## trigonal CdAl₂Br₆Cl₂ (P3̄, no. 147)
HSE results
theoretical least direct gap: 4.35 eV
theoretical band gap with spin-orbit coupling: 4.25 eV

## MnPo2O6 (P21/c)
HSE results
theoretical least direct gap: 3.42 eV
theoretical band gap with spin-orbit coupling: 3.07 eV

## orthorhombic K₆GaP₅ (Pmmn, no. 59)
r2SCAN+rVV10 results
theoretical least direct gap: 0.33 eV

## tetragonal BaNd₂PtO₅ (P4/mbm, no. 127)
r²SCAN results
remark: 4f levels left out
theoretical least direct gap: 3.03 eV
theoretical band gap with spin-orbit coupling: 2.69 eV
theoretical least direct gap with spin-orbit coupling: 2.86 eV

## cubic palladium diphosphide (Pa3̄, no. 205)
HSE results
theoretical least direct gap: 1.09 eV
theoretical band gap with spin-orbit coupling: 0.36 eV
experimental value: PdP2 (C2/c): band gap 0.65 eV

## monoclinic ordered Hf₀.₅Ti₀.₅O₂ (P2/c, no. 13)
HSE results
theoretical least direct gap: 5.09 eV
theoretical band gap with spin-orbit coupling: 4.81 eV
theoretical least direct gap with spin-orbit coupling: 5.07 eV
experimental value: Hf0.5Ti0.5O2 (orthorhombic, Pbcn): optical gap 3.42 eV (film, annealed, indirect allowed transition, XPS Hf:Ti 0.38:0.62, optical absorption)

## cubic Na₆O(SeO₄)₂ (Fm3̄m, no. 225)
HSE results
theoretical least direct gap: 3.31 eV
theoretical band gap with spin-orbit coupling: 3.30 eV

## orthorhombic LaIrO₃ (Pnma, no. 62)
HSE results
theoretical least direct gap: 2.30 eV
theoretical band gap with spin-orbit coupling: 2.16 eV
theoretical least direct gap with spin-orbit coupling: 2.16 eV

## Na6ZnF8 (Fm-3m)
r²SCAN results
theoretical least direct gap: 5.76 eV

## triclinic C₁₈H₂₀O (P1̄, no. 2)
HSE results
theoretical least direct gap: 3.97 eV
theoretical band gap with spin-orbit coupling: 3.89 eV

## monoclinic Dy₂OS₂ (P2₁/c, no. 14)
HSE results
remark: 4f levels left out
theoretical least direct gap: 3.64 eV

## double perovskite Ba₂HoOsO₆
HSE results
remark: 4f levels left out
theoretical least direct gap: 2.15 eV